Computed values

Formula & Symmetry & System & Theory & Remark & Result \\
\hline
tetragonal Nb$_5$Ru$_3$ & P4/mmm, #123 & (110) facet, 4.5 Å film & r2SCAN+SOC & - & computed band gap 0.00 eV \\
tetragonal Au$_2$ZnAt$_4$ & P-42m, #111 & Pt$_{Au}$ center, 1 in 8 & GGA-PBEsol & - & substitution energy 1.25 eV \\
tetragonal Sc$_3$Mo$_4$ & I4/mmm, #139 & - & HSE & doubtful: it includes the strain energy of another functional's geometry & formation energy 0.04 eV/atom \\
Nb5Cu & P4/mmm & (110) surface, 9.3 Å film & HSE & doubtful: it includes the strain energy of another functional's geometry & surface energy 2.32 J/m2 \\
monoclinic Ta$_4$In & C2/m, #12 & (100) facet, 13.5 Å film & r2SCAN+SOC & doubtful: it includes the strain energy of another functional's geometry & surface energy 3.44 J/m2 \\
orthorhombic Sr$_5$Pd$_2$Sn & Fmmm, #69 & neutral Sn$_{Pd}$ center, 32-atom cell & GGA-PBEsol & - & density of states within about 0.4 eV of the Fermi level 0.566 states/eV per atom \\
tetragonal RuNiCuAl$_2$ & I4mm, #107 & (110) facet, 4.2 Å film & r²SCAN & - & density of states within about 0.2 eV of the Fermi level 0.804 states/eV per atom \\
orthorhombic ScAgTe$_2$O$_8$ & Cmmm, #65 & - & HSE & - & computed band gap 0.83 eV \\